First-principles data

compound & space group & case & theory & result \\
\hline
Cu2 Ge1 Hg1 Se1 Te3 & Cm & biaxially strained by +1.2% in the (001) plane & r²SCAN & D(E) averaged from about 0.2 eV below to about 0.2 eV above E$_{F}$ 0.055 states/eV per atom; energy relative to the unstrained structure 1.310 meV/atom; mean in-plane stress σ$_{∥}$ (positive = tensile) 0.684 GPa \\
Cd1 Li2 Si1 & Fm$\bar{3}$m & - & PBEsol & D(E) averaged from about 0.2 eV below to about 0.2 eV above E$_{F}$ 0.328 states/eV per atom; mean Fermi velocity ⟨v$_{F}$⟩ 8.188 10⁵ m/s; G$_{H}$ 19.87 GPa; Hill-averaged Young's modulus 52.45 GPa; C11 52.10 GPa; C12 46.83 GPa \\
Au2 Pd1 Zn5 & I4/mmm & under an applied pressure of 12 GPa & PBEsol & D(E) averaged from about 0.2 eV below to about 0.2 eV above E$_{F}$ 0.207 states/eV per atom \\
Pd7In & I4/mmm & -4.5% uniaxial strain along [001], other dimensions held & MS-B86bl & D(E) averaged from about 0.2 eV below to about 0.2 eV above E$_{F}$ 1.190 states/eV per atom \\